First-principles data

copper palladium telluride (CuPdTe4) (P2/m, no. 10), (100) face by DFT (r2SCAN) -> E_vac − E_F 5.02 eV